Simulation summary

Formula & Symmetry & System & Functional & Result \\
\hline
InPbCl$_{3}$ & #161 & - & r2SCAN meta-GGA & calculated density 4.49 g/cm^3; formation energy ΔE$_{cp}$ relative to the most competing phases 40 meV per atom; cohesive energy per atom 3.02 eV per atom \\
TlPdCsAs$_{2}$ & #63 & gap: HSE06, wavelength: 589, thickness: 500 & an independent-particle absorption spectrum (r2SCAN+rVV10, shifted to HSE06's gap) & calculated absorption onset offset E$_{onset}$ − E$_{g}$ 0.19 eV \\